Simulation summary

loss of F⁻ from GaF$_{2}$(OH) on gas-phase electron attachment to leave neutral GaF(OH) | PBE0-D3(BJ)//ωB97X-D3(BJ) (remark: not checked against measurements) | 0 K thermochemical limit for the reaction: 1.83 eV
Al(N,N'-dimethylacetamidinate)(C$_{2}$H$_{5}$)$_{2}$ fragment on Al/Ir-terminated IrAl(110), Me-amd: N,N'-dimethylacetamidinate | optB88-vdW//rev-vdW-DF2 (remark: the same calculation in rev-vdW-DF2 missed its lab check on binding energies) | Gibbs adsorption energy within the harmonic approximation at 200 °C and 10 Pa: -0.36 eV | Gibbs adsorption energy within the harmonic approximation at 300 °C and 10 Pa: 0.01 eV | Gibbs adsorption energy within the harmonic approximation at 400 °C and 10 Pa: 0.37 eV
rutile-type TiO$_{2}$ with 1 substitutional Ca on the Ti sublattice and 2 interstitial H per 8-formula-unit cell, lowest-energy ordering found, stress-free Cm structure, ideal rutile setting with a ≤ b, clamped single-domain response at 0 K | DFT (LDA) (remark: the same calculation in r2SCAN+rVV10 missed its lab check; undoped rutile TiO2 comes out much too soft) | orientationally averaged static dielectric constant: 57.0 | static dielectric tensor component ε$_{aa}$: 52.9 | b-axis static k value: 69.9 | c-axis static κ: 48.2
SiH$_{3}$CH$_{3}$* → CH$_{3}$* + SiH$_{3}$* on TiSi(210) (Si-term., b < c < a) | optB88-vdW//rev-vdW-DF2 (remark: not checked against measurements) | energy of reaction with all species adsorbed separately: 0.44 eV
otherwise Cl-covered Si(001)-2×1, reaction SiH4(g) → SiH3* + H* (dissociative adsorption) at the two atoms of one dimer (bare Si and bare Si), 2.36 nm² cell | rev-vdW-DF2//r2SCAN+rVV10 (remark: r2SCAN+rVV10 missed its lab check on barriers) | E$_{a}$ from the adsorbed state: 0.30 eV | transition state energy with respect to the isolated reactants: -0.22 eV | backward reaction barrier: 1.96 eV
(0001) face of 4H-SiC with a single OH on every outermost silicon, reaction O-H* + Ru(EtCp)2 → O-Ru(EtCp)* + EtCpH (Ru(EtCp)2 = bis(ethylcyclopentadienyl)ruthenium), 0.98 nm² periodic slab model | HSE06-D3(BJ)//r2SCAN+rVV10 (remark: not checked against measurements; on the hexagonally stacked one of this polytype's two terraces) | net reaction energy with reactants and products at infinite separation: 1.53 eV
tetragonal (P42/nmc) ZrO2 with Sc on 9.38% of the cation sites and V on 9.38% of the cation sites, stress-free, one quasi-random Zr26Sc3V3O64 cell | DFT (r2SCAN) (remark: the same calculation in r2SCAN+rVV10 missed its lab check; the cell is held, and may deform if free) | mean static dielectric constant at fixed strain: 44.6 | minimum principal value of the static relative permittivity tensor at fixed strain: 21.5 | intermediate principal value of the clamped static dielectric tensor: 50.3 | largest eigenvalue of the static dielectric tensor at fixed strain: 62.0
solid Hf(C16H36N4P2)(Me)2 (C16H36N4P2 has SMILES CC(C)(C)[N-]P1N(C(C)(C)C)P([N-]C(C)(C)C)N1C(C)(C)C), molecular crystal, space group P212121, 4 formula units per primitive cell, an ordered model of a disordered crystal | rev-vdW-DF2 | D$_{calc}$: 1.526 g/cm3 | smallest lattice constant: 9.790 Å | second largest of the lattice parameters a, b and c: 14.994 Å | max(a, b, c): 16.453 Å
bare Ru(0001), surface Ru atom (bonded to 9 Ru, and to Al of the adsorbate; level with the adsorbate-free surface's top heavy atom; one of 2 alike) beside reacted AlMe2(OiPr) (split into C4H10AlO (on Ru) and CH3 (on Ru)), coverage 0.99 per nm² | PBEsol ΔSCF on r2SCAN+rVV10 geometries (remark: its lab check passed, but had no case like this; other products may be lower) | Ru 3d5/2 core-level binding energy (CLBE, Fermi-level reference, aligned to one measured peak): 279.56 eV | ΔBE(Ru 3d5/2) vs. the substrate peak: -0.43 eV
amorphous In$_{2}$O$_{3}$ (a-In$_{2}$O$_{3}$), O atom (bonded to 3 In at 2.12 to 2.26 Å), pristine, quenched model 3 | LAK on r2SCAN geometries (remark: such values missed their lab check; a learned potential made the glass; the sign means little, as η is near 1) | ¹⁷O quadrupole coupling C_Q (eQV_zz/h): -1.55 MHz
hydrogen interstitial (H_i) in amorphous Ga$_{2}$O$_{3}$ | HISS (remark: a learned potential made the glass; not checked against measurements) | σ[ε(+1/-1)] across samples (lowest-energy site for each q, only the hydride for q = -1): 0.19 eV | σ over samples of E(+1/-1), each charge state at its most stable site: 0.17 eV
β-Si$_{3}$N$_{4}$, pair made of a N vacancy defect and P on the Si site, charge state -3, total spin 1/2, N site with CN = 3 (avg. N–Si 1.74 Å), point group ≈ Cs | r2SCAN on HSE06 geometries (remark: its atoms moved far from the named sites) | total spin population on the N atoms: 0.34 electrons | total spin population on the P atoms: 0.53 electrons | total spin population on the Si atoms: 0.13 electrons